Simulation summary

DFT (r2SCAN) run on BaCuRuAs2 (space group #119) finished: density of states N(E) averaged over approximately E_F ± 0.4 eV = 0.700 states/eV per atom
DFT (PBEsol) run on ordered Ta0.5Nb0.5Al3 (space group #65), neutral antisite niobium on the tantalum sublattice, under -0.75% of biaxial strain in the (010) plane ({001} on the underlying tetragonal axes), 32-atom cell finished: density of states N(E) averaged over approximately E_F ± 0.4 eV = 0.161 states/eV per atom
DFT (r2SCAN) run on moncheite (PtTe2), phosphorus on the tellurium site, 1 in 18 finished: density of states N(E) averaged over approximately E_F ± 0.4 eV = 0.326 states/eV per atom
optB88-vdW run on TiSn2Se6 (space group #148), neutral selenium vacancy defect, 36-atom cell finished: density of states N(E) averaged over approximately E_F ± 0.4 eV = 0.379 states/eV per atom
SCAN run on GeSi4C (space group #156), neutral oxygen interstitial, 24-atom cell finished: density of states N(E) averaged over approximately E_F ± 0.4 eV = 0.072 states/eV per atom
vdW-DF2 run on Mg (space group #225) finished: density of states N(E) averaged over approximately E_F ± 0.4 eV = 0.459 states/eV per atom
PW91 run on PdSe2 (space group #205) finished: density of states N(E) averaged over approximately E_F ± 0.4 eV = 0.552 states/eV per atom
DFT (PBEsol) run on BaAl2P2 (space group #194) finished: density of states N(E) averaged over approximately E_F ± 0.4 eV = 0.118 states/eV per atom
r2SCAN+rVV10+SOC run on TiTaNb2C4 (space group #99), neutral titanium vacancy defect, 32-atom cell finished: density of states N(E) averaged over approximately E_F ± 0.4 eV = 0.268 states/eV per atom
DFT (PBE) run on SbO2F (space group #131) (remark: doubtful) finished: density of states N(E) averaged over approximately E_F ± 0.4 eV = 0.172 states/eV per atom
DFT (r2SCAN) run on Nb2W2S5Se3 (space group #156), bismuth on the selenium site (site 2 of 3), 1 in 9 finished: density of states N(E) averaged over approximately E_F ± 0.4 eV = 0.351 states/eV per atom
SCAN run on rock-salt YAs finished: density of states N(E) averaged over approximately E_F ± 0.4 eV = 0.094 states/eV per atom
r2SCAN+rVV10 run on HfTe2 (space group #12) finished: density of states N(E) averaged over approximately E_F ± 0.4 eV = 0.226 states/eV per atom
DFT (PBE) run on NbSi3C4 (space group #156), neutral niobium self-interstitial, 32-atom cell finished: density of states N(E) averaged over approximately E_F ± 0.4 eV = 0.215 states/eV per atom
DFT (r2SCAN) run on HgIrO3 (space group #63) (remark: doubtful) finished: density of states N(E) averaged over approximately E_F ± 0.4 eV = 0.597 states/eV per atom
DFT (PBE) run on IrPt7 (space group #65), neutral iridium vacancy defect, 32-atom cell finished: density of states N(E) averaged over approximately E_F ± 0.4 eV = 1.436 states/eV per atom